Simulation summary

SrPd2ZnAl in I-4m2, (100) surface, 8.3 Å film by DFT-r2SCAN → DOS near E$_F$ (about ±0.2 eV) 0.473 states/eV per atom